Computed values

We ran HSE06 on Ba8MnNb7O28 (Cm) and found that its theoretical band gap Eg is 3.6 eV.
We ran r2SCAN on Al14Sr12O33 (I-4, No. 82) and found that its cell volume per atom is 16 Å3/atom.
When the (1 0 1) facet of Zn3CuNi4 (I4/mmm, No. 139) is calculated with RPBE (remark: on the Ni2CuZn side of (101), next to Ni), the dissociation barrier of adsorbed H2 (RPBE) is 0.03 eV and the RPBE transition-state energy for H2 dissociation is -0.16 eV.
We ran r²SCAN+rVV10 on the (10-10) surface of hcp Zn (P63/mmc) and found that its work function φ is 4.3 eV. In the lab, Zn (P63/mmc) shows a work function of 4.24 eV (average of many determinations).
We ran G0W0 with spin-orbit coupling on Au2HgSe2 (C2/m, No. 12) and found that its theoretical band gap Eg is 2.1 eV.
When ZnCd4S5 (R3m, No. 160) is calculated with r²SCAN+rVV10, the crystallographic density Dx is 4.70 g/cm³, the formation energy ΔEcp relative to the most competing phases is 23 meV per atom and the cohesive energy Ec is 3.03 eV per atom.
We ran r2SCAN on the (2 1 0) facet of RhTaGe (Pnma, No. 62) and found that its surface energy is 2.0 J m⁻².
When Hf3CaN4 (R-3m, No. 166) is calculated with r2SCAN, the bulk modulus is 225 GPa.
We ran HSE06 on ReAl8Cd15Ag8O32 (P1, No. 1) and found that its theoretical band gap Eg is 0.2 eV.
When the (0 1 -1) facet of NiSi8As8S7 (P1, No. 1) (nonmagnetic calculation) is calculated with r²SCAN+rVV10, the surface energy is 0.2 J m⁻².
We ran the study of a defect (r²SCAN+rVV10, against HSE06's band edges) on N_i in trigonal GeSb4Te7 and found that its E_f(defect) at EF = (EV + EC)/2 for the most favorable chemical potentials is 2.75 eV and its ΔEf of the interstitial (EF at mid-gap, μ of the pure element) is 1.72 eV.
We ran r²SCAN+rVV10 on SiSe (C2/m, No. 12) and found that its shear modulus G is 11 GPa and its Young's modulus is 28 GPa.
We ran r2SCAN on ThCr2Si2-type Co2LaSi2 and found that its elongation of the Wulff shape is 1, its degree of flatness of the equilibrium particle shape is 1.38, its ⟨γ⟩_Wulff is 1.511 J m⁻² and its formation energy of a 5 nm nanoparticle is -0.453 eV per atom.
We ran PBEsol on Ba2O(SeO4) (P21/c) and found that its formation energy from the elements is -2.0 eV per atom.
When Mg5NbRh6 (Cmmm) is calculated with r2SCAN, the shear modulus G is 72 GPa and the Young's modulus is 185 GPa.
When the (1 1 1) facet of AlZn3Zr2 (Pmm2, No. 25) is calculated with PET-MAD, the machine learning force field (MLFF) energy of nondissociative CH4 adsorption at MLFF-relaxed geometries is -0.44 eV.
We ran r2SCAN on the (3 3 1) facet of Os2ZrHf (Fm-3m, No. 225) and found that its work function φ is 3.9 eV.
When Ni_i in HgAg2GeTeS3 (Cm, No. 8) is calculated with the study of a defect (r²SCAN+rVV10, against HSE06's band edges), the E_f(defect) at EF = (EV + EC)/2 for the most favorable chemical potentials is 1.20 eV and the ΔEf of the interstitial (EF at mid-gap, μ of the pure element) is 0.65 eV.
When InBiBa2Se5 (Cmc2_1, No. 36) is calculated with HSE06, the formation energy from the elements is -1.4 eV per atom.
We ran r²SCAN+U on GaMn2O4 (Imma, No. 74) and found that its theoretical band gap Eg is 1.0 eV.
When the (1 0 0) facet of Bi3InBa2 (Pnma, No. 62) is calculated with r2SCAN, the work function φ is 3.3 eV.
When BeZnGe2N4 (I-4, No. 82) is calculated with HSE06, the theoretical band gap Eg is 3.9 eV.
We ran r2SCAN on Pd6TaCa (P4/mmm, No. 123) and found that its magnetization M is 0.0 Bohr magnetons per atom.
We ran r2SCAN on TcV7Ag8F48 (P-1, No. 2) and found that its cell volume per atom is 14 Å3/atom.
When InCu2Lu2 (P4/mbm, No. 127) is calculated with r2SCAN, the theoretical band gap Eg is 0.0 eV.
When SiPN3 (P21) is calculated with HSE06, the theoretical Eg^dir is 5.88 eV.
We ran r2SCAN on GaPt6Tb2 (C2/m, No. 12) and found that its bulk modulus is 170 GPa.
When Ti2La3N6 (I4/mmm, No. 139) is calculated with r2SCAN, the formation energy from the elements is -1.6 eV per atom.
When MoSb2O10Te2 (C2/c, No. 15) is calculated with r²SCAN+rVV10, the formation energy from the elements is -1.5 eV per atom.
We ran RPA, on RPBE's structures on the (10-11) facet of InRh3Mg3 (R-3m, No. 166) and found that its RPA adsorption energy of CO is -2.03 eV.
We ran r2SCAN on Sn7CuBa24O40 (I-4, No. 82) and found that its formation energy from the elements is -2.5 eV per atom.
We ran r2SCAN on Mo2Sc2C3 (C2/m, No. 12) and found that its bulk modulus is 168 GPa.